Computed values

* amorphous In-Ga-Zn-O (In:Ga:Zn = 2:1:3), In atom (bonded to 6 O; to 5 O without the defect; 3.57 Å from the defect) at interstitial H (charge -1; as a hydroxyl; nearest metals Zn at 2.4 Å, Ga at 2.5 Å, In at 2.7 Å, In at 2.7 Å and In at 2.7 Å): r²SCAN (remark: such values missed their lab check, which had only other elements; a learned potential made the glass; metals trap two of the electrons, and in HSE06 such forms are almost never as stable as charge +1; includes a lasting rearrangement of the glass) ¹¹⁵In quadrupole coupling C_Q (eQV_zz/h) -72 MHz, asymmetry parameter of the nuclear quadrupole interaction 0.65
* dissociation of adsorbed H₂ into 2 adsorbed H atoms on Mo(110) at a F precoverage of 10.7 nm⁻², slab cell with a surface area of 1.12 nm²: harmonic transition-state theory on rev-vdW-DF2 (remark: this method missed its lab check on clean surfaces' barriers; the layer has a lower arrangement that the search missed) lg(k_rev/s⁻¹) at 300 °C, site-normalised, unit coverages 3.8, log10 of the probability of reaction per impinging gas molecule at 300 °C, provided the layer does not block it -1.8
* IrAl (space group Pm-3m), diffusion of interstitial N: r2SCAN+rVV10 on rescaled r2SCAN geometries (remark: not checked against measurements; the real crystal is probably full of vacancies, unlike this ideal one) activation barrier for 3D migration neglecting zero-point vibrational energy 0.56 eV, migration energy Em for three-dimensional diffusion including r2SCAN ZPE 0.55 eV
* w-Al₀.₆₇Sc₀.₃₃N:Gd with Gd at 2.08% of cation sites, fully relaxed, single Al₃₁Sc₁₆GdN₄₈ SQS: DFT-LDA √(C33^D/ρ) 8.31 km s⁻¹
* rock-salt MgO supercell with 2 of its 16 Mg atoms replaced by Ba, one quasi-random cell, stress-free, space group Fmm2, pseudocubic axes a ≤ b ≤ c: r2SCAN+rVV10 (remark: this method missed its lab check; the rock-salt cell is partly reconstructed) polar soft-mode frequency ωSM along a 342 cm^-1, soft TO mode frequency for E ∥ b 288 cm^-1, ω_soft (E ∥ c) 288 cm^-1, ratio of the soft-mode dielectric strength to the ionic permittivity along a 0.13, soft-mode share of the b-axis lattice permittivity 0.12, soft-mode fraction of the ionic dielectric tensor component ε_ion,cc 0.12
* splitting of a free AsF₂Cl molecule into neutral AsFCl and F fragments: CCSD(T)//ωB97X-D3(BJ) (remark: not checked against measurements) D_0 4.80 eV
* perovskite (SrTiO₃)_4 containing 1 substitutional Hf at Ti positions, stress-free, space group P1, pseudocubic axes a ≤ b ≤ c: r2SCAN+rVV10 (remark: not checked against measurements; its symmetry isn't settled) lattice parameter a 3.924 Å, unit cell parameter b 3.924 Å, unit cell parameter c 3.989 Å, Vf.u. 61.43 Å³, average bond angle at the anions bridging octahedra 169.3 degrees
* InF₃(01-12), reaction In(Me2amd)3* → In vacancy + In(Me2amd)3(g) (Me2amd = N,N'-dimethylacetamidinate) at a top In atom (originally bonded to 6 F), 1.17 nm² slab cell: HSE06-D3(BJ)//r2SCAN+rVV10 (remark: not checked against measurements; a state may be metastable; crowded by its periodic images) ΔE_des of the etch product 3.81 eV
* gaseous (CH3)2SiOSi(CH3)2OSi(CH3)3: ωB97M-V//ωB97X-D3(BJ) (remark: not checked against measurements) adiabatic electron affinity (rearranged anion) 1.13 eV
* amorphous In-Ga-Zn oxide (In:Ga:Zn = 2:1:2), O atom (bonded to 1 In, 1 Ga and 2 Zn at 1.82 to 2.33 Å), defect-free, quenched sample 4: LAK on r2SCAN geometries (remark: such values missed their lab check; a learned potential made the glass) ¹⁷O quadrupole coupling C_Q (eQV_zz/h) 3.28 MHz
* reaction Ru(hfac)2* → Ru(hfac)* + hfac* on Ru(0001), hfac: hexafluoroacetylacetonate: harmonic transition-state theory on RPBE//rev-vdW-DF2 lg(k_fwd/s⁻¹) at 200 °C 6.0, lg(k_fwd/s⁻¹) at 300 °C 7.4, lg(k_fwd/s⁻¹) at 400 °C 8.4, lg(k_rev/s⁻¹) at 300 °C, site-normalised, unit coverages 7.6
* non-crystalline InGaZnO₄ formed by cooling at 270 kelvin per picosecond, In atom (neighbours O at 2.04, 2.08, 2.09, 2.12 and 2.21 Å; nearest metal Zn at 2.92 Å; 3.35 Å from the defect) at interstitial H (charge 0; as H on metal; nearest metals Zn at 1.7 Å, Ga at 2.4 Å, Zn at 2.5 Å, Ga at 2.8 Å and In at 3.0 Å): HSE06 on r2SCAN geometries (remark: a learned potential made the glass; the structure isn't a minimum in HSE06; this form is never the stable one in HSE06) integrated s spin density within the atom's PAW sphere -0.002 electrons, np↑ − np↓ within the atomic PAW sphere -0.001 electrons, d-projected spin population within the atomic PAW sphere 0.001 electrons
* wz-ZnO:Na,Al with 4.17% Na and 4.17% Al as percentages of all cation sites, fully relaxed, single Zn₄₄Na₂Al₂O₄₈ SQS: r²SCAN (remark: not checked against measurements) lattice parameter a 3.239 Å, c lattice parameter 5.214 Å
* wurtzite GaN with La on 16.7% of the cation sites, (0001) film at +2% biaxial strain, one quasi-random Ga40La8N48 cell, single domain: r²SCAN (remark: not checked against measurements) piezoelectric coefficient e33 1.10 C m⁻², piezoelectric coefficient e31 -0.32 C m⁻², piezoelectric coefficient e15 -0.30 C m⁻², e31,f -0.70 C m⁻²
* adsorption layer of NH₃ on the (10-11) facet of epsilon-phase TaN with nitrogen termination, slab cell with a surface area of 1.12 nm²: optB88-vdW//rev-vdW-DF2 (remark: not checked against measurements) ΔE_ads per adsorbate (mean, 0.9 nm^-2, negative = exothermic) -1.72 eV, ΔE_ads per adsorbate (mean, 3.6 nm^-2, negative = exothermic) -1.55 eV, ΔE_ads per adsorbate (mean, 4.5 nm^-2, negative = exothermic) -1.29 eV, ΔE_ads per adsorbate (mean, 5.4 nm^-2, negative = exothermic) -1.11 eV
* H-terminated Si(111) with one H per top-layer Si atom, etch step (*Si)3SiH + HBr(g) → (*Si)2SiHBr + *SiH (HBr breaking the Si-Si back bond), 1.15 nm² slab cell: ωB97M-V//r2SCAN+rVV10 (remark: not checked against measurements) ΔE_ads before reaction (negative if bound) -0.13 eV, product energy with respect to the separated reactants -0.12 eV
* I2 on Si-terminated TaSi₂(10-12): r2SCAN+rVV10//rev-vdW-DF2 (remark: the same calculation in rev-vdW-DF2 missed its lab check) Ead (negative = bound) -0.73 eV, E_f (vs. HI(g), H₂(g)) -0.63 eV
* neutral C atom interacting with a neutral Sb atom in vacuum, spin treatment: unrestricted, state: lowest found: scalar-relativistic r2SCAN expectation value of S² at a separation of 0.5 Å 0.75, expectation value of S² at a separation of 0.6 Å 0.75, expectation value of S² at a separation of 0.7 Å 0.75, expectation value of S² at a separation of 0.8 Å 0.75, expectation value of S² at a separation of 0.9 Å 0.75, expectation value of S² at a separation of 1 Å 0.76
* Se-substituted GaAs (F-43m, 1.56% Se occupancy on the As site, 3.4×10²⁰ cm⁻³), periodic neutral impurities, r2SCAN lattice of the undoped host, spin-orbit coupling neglected: LAK on r2SCAN geometries (remark: the same calculation in HSE06 missed its lab check) calculated Eg(doped) − Eg(undoped), taken between host-like band edges -0.048 eV
* 5-fold site on the ScF₃(100) surface, reaction ScI2* + F* + HI(g) → ScI3* + HF(g) at a top Sc atom (originally bonded to 5 F), 1.62 nm² slab cell: ωB97M-V//r2SCAN+rVV10 (remark: not checked against measurements; a state may be metastable) ligand uptake energy (negative = exothermic) 1.25 eV
* the gas-phase reaction Ge(OMe)2 → GeH(OMe) + HCHO: r2SCAN-D4//PBE0-D3(BJ) (remark: not checked against measurements) reaction enthalpy at 298 K 202.2 kJ/mol
* amorphous indium zinc oxide with an atomic In:Zn ratio of 1:2, In atom (neighbours O at 2.08, 2.10, 2.11 and 2.17 Å; H at 1.95 Å; nearest metal Zn at 2.98 Å; 1.95 Å from the defect) at an O vacancy holding two H (charge +1; as two H on metals; the missing O was bonded to 2 In and 2 Zn; nearest metals Zn at 1.9 Å, In at 2.1 Å, In at 2.3 Å, Zn at 3.0 Å and Zn at 3.4 Å): r²SCAN (remark: a learned potential made the glass; this method's Ga and In couplings were 30 to 70% too small in two measured radicals; the isotropic part lacks core polarization; this form is never the stable one in HSE06) ¹¹⁵In isotropic hyperfine coupling constant -36.5 MHz, principal ¹¹⁵In hyperfine coupling constant of least magnitude -32.0 MHz, ¹¹⁵In A-tensor principal value (middle by absolute value) -38.6 MHz, ¹¹⁵In hyperfine coupling tensor principal component (largest in magnitude) -39.0 MHz
* gas-phase EI fragmentation IrFCl + e⁻ → [IrF]⁺ + Cl + 2e⁻: PBE0-D3(BJ)//ωB97X-D3(BJ) (remark: not checked against measurements) thermochemical threshold Eth(0 K) 13.49 eV
* amorphous SiO2 on amorphous InGaZnO4, O atom (bonded to 1 Si at 1.59 Å and 1 In at 2.00 Å with an angle of 144°; 2.6 Å from the defect's centre; 1.1 Å into the amorphous SiO2 from the interface) at an O vacancy (charge +2; 1.3 Å into the amorphous InGaZnO4 from the interface) in a stack: HSE06 ΔSCF (remark: atoms' shifts narrowly missed their lab check; one small model of the interface; includes a wider rearrangement of the stack; atoms move off their sites; includes this model's interface dipole; not converged with the cell's size) ΔBE(O 1s) vs. the interior mean of defect-free amorphous InGaZnO₄ 0.66 eV
* amorphous indium zinc oxide with an atomic In:Zn ratio of 2:1, O atom (of a hydroxyl; neighbours In at 2.19 Å (which has 5 O), In at 2.25 Å (6 O), In at 2.42 Å (6 O); H at 0.979 Å; 0.98 Å from the defect) at an O vacancy holding two H (charge +2; as one H on metal and a hydroxyl; the missing O was bonded to 4 In; nearest metals In at 2.1 Å, In at 2.2 Å, In at 2.7 Å, In at 3.1 Å and In at 3.5 Å): HSE06 on r2SCAN geometries (remark: such values missed their lab check; a learned potential made the glass) ¹⁷O quadrupole coupling C_Q (eQV_zz/h) -6.22 MHz, asymmetry parameter of the nuclear quadrupole interaction 0.67
* gadolinium- and silicon-doped Pca2_1 ZrO₂ with the two dopants on 6.25% and 3.12% of the cation sites respectively and 1.56% of the O sites vacant for charge compensation, fully relaxed, single Zr₂₉Gd₂SiO₆₃ SQS: r2SCAN+rVV10 cell volume normalised by the number of cation sites 34.24 Å³, mean polar off-site displacement of the anion sublattice from fluorite 0.241 Å
* Zr₅Al₃ (space group I4/mcm): rev-vdW-DF2 (remark: not checked against measurements) ΔGf(200 °C), harmonic approximation -0.362 eV per atom, ΔGf(300 °C), harmonic approximation -0.359 eV per atom, ΔGf(400 °C), harmonic approximation -0.356 eV per atom
* HfZrO4 (space group Cmmm), Er on Zr's site: HSE nearest-neighbour distance dNN of Er (neighbour: O), charge +1 2.10 Å, off-center distance of the Er dopant, charge state +1 0.38 Å, nearest-neighbour distance dNN of Er (neighbour: O), charge -1 2.22 Å, off-center distance of the Er dopant, charge state -1 0.01 Å
* amorphous In-Ga-Zn-O (In:Ga:Zn = 2:1:1), Zn atom (neighbours O at 1.92, 1.93 and 1.96 Å; H at 1.64 Å; nearest metal Ga at 2.99 Å; 1.64 Å from the defect) at interstitial H (charge -1; as H on metal; nearest metals Zn at 1.6 Å, In at 1.8 Å, In at 3.2 Å, In at 3.4 Å and Ga at 3.5 Å): HSE06 on r2SCAN geometries (remark: such values missed their lab check; a learned potential made the glass; usually not the lowest form at this charge; includes a lasting rearrangement of the glass) ⁶⁷Zn quadrupolar coupling constant C_Q 11.4 MHz, asymmetry parameter of the nuclear quadrupole interaction 0.81
* HfN (space group Fm-3m), diffusion of interstitial O: r2SCAN + harmonic transition-state theory (remark: not checked against measurements; most of the impurity would be trapped at vacancies, so a measured diffusivity would be lower) log₁₀[D(100 °C)/(m² s⁻¹)] -38.4, log₁₀[D(400 °C)/(m² s⁻¹)] -23.8, log₁₀[D(800 °C)/(m² s⁻¹)] -17.1, Arrhenius activation energy Ea of diffusion at 400 °C 2.43 eV, log10 of the diffusion pre-exponential factor D0 (m²/s) at 400 °C -5.7
* reaction 2 CoCp(CO)2(g) + SiCl4(g) + 3 H2(g) → Co2Si(s) + 2 CpH(g) + 4 CO(g) + 4 HCl(g): ωB97M(2) with measured sublimation enthalpies and rev-vdW-DF2's formation energy of the solid (remark: the same calculation in ωB97M-V missed its lab check) ΔH_298K for the reaction 7.53 eV
* wurtzite Al0.67Sc0.33N with La on 8.33% of the cation sites, (0001) film at -2% biaxial strain, one quasi-random Al28Sc16La4N48 cell, lowest unconstrained path found for polarization reversal in 48 formula units: HSE06 on r2SCAN+rVV10 geometries calculated VBM–CBM gap (at the transition state) 3.62 eV